formula & case & theory & bond angle C-H-C [degrees] \\
\hline
cubic diamond (carbon) & H$_{i}$–H$_{i}$ center, charge 0, C3v symmetry, atom: the defect's H with the longer distance to its nearest C, with 2 C as neighbours & DFT (r2SCAN) & 179 \\